Calculated properties

According to harmonic transition-state theory on rev-vdW-DF2, the decomposition of chemisorbed or physisorbed CH3Br to surface-bound CH3 and Br on Al/Sc-terminated Al3Sc(111) (remark: this method missed its lab check on barriers) has a log10 of the forward rate constant in s⁻¹ (200 °C) of 9.8, a log10 of the forward rate constant in s⁻¹ (300 °C) of 10.5, a log10 of the forward rate constant in s⁻¹ (400 °C) of 11.1, a log10 of the backward rate constant in s⁻¹ (300 °C, per site at unit coverages) of -3.8 and a log10 of the reaction probability per collision from the gas (300 °C) of 0.0.

According to r2SCAN + Landauer transport, interstitial B at the Σ3 (112)[1-10] STGB in CsCl-structured RuAl (solute concentration per unit boundary area: 1.15 nm⁻²) (remark: this method missed its lab check on pure metals' clean boundaries; may not be converged) has a specific resistance added to the clean boundary's of 0.030 fΩ m², a specific resistance of 0.685 fΩ m², a mean electron reflection probability of 48.3 % and a Landauer conductance per area of 0.7045 ×10¹⁵ S/m².

At the ωB97M-V//ωB97X-D3(BJ) level, the dissociative (e,2e) reaction of gas-phase CoCl(OH) leading to neutral Co(OH) and the Cl⁺ ion (remark: not checked against measurements; spin-contaminated) shows a thermochemical threshold energy at 0 K of 17.43 eV.

At the RPBE on rescaled r2SCAN geometries level, a free-standing 1.32 nm diameter [100] nanowire of Nb [Im-3m] (25 atoms per repeat, 300 K, current along the wire) (remark: not checked against measurements; functionals differ widely on its moments; the k-mesh may miscount a channel) shows a ballistic conductance of 29.9 G₀, a ballistic conductance per cross-sectional area of 1.66 ×10¹⁵ S/m², a ratio to the bulk's ballistic conductance per area of 0.879 and a ratio to the bulk's conductivity (at the same constant relaxation time) of 0.631.

According to ωB97M-V//ωB97X-D3(BJ), S⁻ production by DEA to gas-phase CrS2 with CrS as the neutral fragment (remark: not checked against measurements; unsure, as CCSD(T) disagrees; spin-contaminated) has a thermochemical threshold energy at 0 K of 0.93 eV.

According to B2GP-PLYP-D3(BJ)//ωB97X-D3(BJ), the gas-phase dissociation BCl2(OiPr) → BCl2 + OiPr (remark: not checked against measurements) has a bond dissociation energy at 0 K of 5.91 eV.

According to RPBE//r2SCAN+rVV10, the etch step (*Si)(*SiH)SiH2 + H(g) → (*Si)SiH3 + *SiH• (H• breaking the Si-Si chain bond; once the site has reacted with 1 H2) on H-covered Si(110) with one adatom bound to each topmost Si (A_cell = 1.25 nm²) (remark: not checked against measurements) has a reaction energy (from the separated reactants to the product, at the best site found) of -0.73 eV.

According to r2SCAN meta-GGA, As on Si's site next to interstitial O in α-quartz SiO2 [P3221] (charge +1, atom: Si with 4 O at 1.60 to 1.69 Å, 3.1 Å from the defect) has a Bader charge of Si (ground state) of 3.23 e and a change in the Bader charge of Si (from the perfect crystal) of 0.00 e.